Within PBEsol, Co2PdPtNi2 (No. 156) ([0001] axis strained uniaxially by +0.8%) is found to have a density of states N(E) averaged over approximately E_F ± 0.2 eV of 1.181 states/eV per atom, a spin polarisation of the electronic states near the Fermi level of -70.86 %, a maximum local spin moment of 1.867 Bohr magnetons, a strain-induced change in total energy of 0.762 meV/atom and a uniaxial tensile stress (negative in compression) of 2.611 GPa. HfSi7C8 (Pm) was studied in r²SCAN, where its minimum optical phonon frequency ω_min at the Γ point (imaginary modes negative) equals 97.77 1/cm, its mean electronic dielectric constant ε_∞ equals 7.730 and its direction-averaged n(0) equals 2.780.